At the optB88-vdW//rev-vdW-DF2 level, the reaction Al(acac)* → Al* + acac* on Mo(321) (acac: acetylacetonate) (remark: this method puts whole depositions too far uphill) shows a reaction energy (each species adsorbed separately) of -0.03 eV. According to rev-vdW-DF2, the elementary step *SiOC(CH₃)(CHC(CH₃)(O)) → *acac + *Si over Ru(10-15) (acac: acetylacetonate) (remark: not checked against measurements) has a reaction energy (each species adsorbed separately) of -0.20 eV.